| Formula | System | Functional | Remark | Core-level W 4f7/2 binding energy (from the Fermi level, calibrated to one measured line) [eV] | Core-level W 4f7/2 binding-energy shift (relative to the substrate's own line) [eV] |
|---|---|---|---|---|---|
| bare (110)-oriented tungsten surface | surface W atom (bonded to 10 W, and to C and Ru of the adsorbate; 0.1 Å above the adsorbate-free surface's top heavy atom) beside intact adsorbed RuCp2, at a coverage of 0.88/nm² | PBEsol ΔSCF on r2SCAN+rVV10 geometries | its lab check passed, but had no case like this; partly dissociated, with a bond stretched by over 18% | 31.33 | -0.06 |